DFT-LDA predicts that BaPdHgIn (R3m) has a volume of 26.7 Å³/atom.